According to r2SCAN+rVV10, the bismuth titanium oxide BiTi2O6 (space group #12) has a ΔH_f of -2.6 eV atom⁻¹. As measured, SiC (phase not stated) has a formation enthalpy of -65.3 kJ/mol, or -0.338 eV/atom (298 K). At the r2SCAN level, 2H-SiC (space group P63mc) shows a ΔH_f of -0.3 eV atom⁻¹. According to r2SCAN, Zn3(BO3)2 (space group R-3c) has a ΔH_f of -2.0 eV atom⁻¹. According to r2SCAN, the osmium niobium oxide OsNbO4 (space group #4) has a ΔH_f of -2.0 eV atom⁻¹. According to r2SCAN+rVV10, C3Ge3Sb2 (space group #156) has a ΔH_f of 0.6 eV atom⁻¹. According to r2SCAN, WMo2N3 (space group Amm2) has a ΔH_f of -0.5 eV atom⁻¹. According to r2SCAN, GaNb3N6 (space group R3) has a ΔH_f of -0.8 eV atom⁻¹. According to r2SCAN+rVV10, KInSn4S10 (space group C2/m) has a ΔH_f of -0.7 eV atom⁻¹. At the r2SCAN level, the yttrium tungsten nitride Y3WN5 (space group #215) shows a ΔH_f of -1.4 eV atom⁻¹. At the HSE06 level, In6ReO12 (space group R-3) shows a ΔH_f of -1.6 eV atom⁻¹. According to r2SCAN+U+rVV10, Fe8H6O15 (space group #1) has a ΔH_f of -1.5 eV atom⁻¹. According to r2SCAN, CaLiSSb (space group #129) has a ΔH_f of -1.3 eV atom⁻¹. According to r2SCAN, the La-Ag-Al compound La3Ag3Al2 (space group #47) has a ΔH_f of -0.3 eV atom⁻¹. At the r2SCAN+U level, HO10V4 (space group #39) shows a ΔH_f of -2.2 eV atom⁻¹. According to r2SCAN, TaOsIr (space group Ama2) has a ΔH_f of -0.3 eV atom⁻¹. According to r2SCAN, the yttrium silver copper oxide Y2AgCuO4 (space group #2) has a ΔH_f of -2.5 eV atom⁻¹. According to r2SCAN, SrCa4Si2 (space group I4/mmm) has a ΔH_f of -0.5 eV atom⁻¹. According to r2SCAN, the strontium yttrium aluminum oxide Sr2YAlO5 (space group #11) has a ΔH_f of -3.3 eV atom⁻¹. According to r2SCAN, the Ti-Nb-Al compound Ti2NbAl2 (space group #166) has a ΔH_f of -0.2 eV atom⁻¹. According to r2SCAN, the strontium niobium oxide Sr2Nb2O5 (space group #139) has a ΔH_f of -2.9 eV atom⁻¹. According to r2SCAN+rVV10, the scandium indium selenide Sc3InSe6 (space group #15) has a ΔH_f of -1.6 eV atom⁻¹. According to PBEsol, Ti4CrGa14Ge (space group I4/m) has a ΔH_f of -0.3 eV atom⁻¹. At the r2SCAN level, the V-W-Ni compound VWNi2 (space group #166) shows a ΔH_f of -0.1 eV atom⁻¹. According to r2SCAN, the titanium iridium oxide TiIr3O8 (space group #3) has a ΔH_f of -1.4 eV atom⁻¹. At the r2SCAN+rVV10 level, ordered AsTeI0.25Cl0.75 (space group #160) shows a ΔH_f of -0.3 eV atom⁻¹. At the r2SCAN level, Al3B2 (space group P3) shows a ΔH_f of 0.0 eV atom⁻¹. At the r2SCAN+U level, the vanadium tungsten oxide VW2O6 (space group #136) shows a ΔH_f of -2.2 eV atom⁻¹. According to r2SCAN, MnHf2TaN5 (space group Cmc21) has a ΔH_f of -1.4 eV atom⁻¹. At the r2SCAN level, the lithium chromium nitride LiCr3N4 (space group #194) (spin-restricted) shows a ΔH_f of -0.6 eV atom⁻¹. At the r2SCAN level, the strontium lanthanum arsenide Sr3La2As4 (space group #4) shows a ΔH_f of -1.5 eV atom⁻¹. According to r2SCAN, the tantalum rhodium germanide TaRh3Ge3 (space group #6) has a ΔH_f of -0.5 eV atom⁻¹. According to r2SCAN+rVV10, BCCeCsO6 (space group #9) has a ΔH_f of -2.6 eV atom⁻¹.